{"formula": "anatase-type SnO2(110) surface", "case": "7.1 Å thin film", "xc": "DFT (r2SCAN)", "electron affinity [eV]": 5.0, "experiment": "SnO2 (rutile, P42/mnm): electron affinity = 4.5 eV (approximate, from conduction band minimum versus vacuum)"}
{"formula": "Ga3P2As", "sg": "I-4m2", "case": "(100) surface, 3.9 Å film", "xc": "HSE06@PBE", "electron affinity [eV]": 3.2}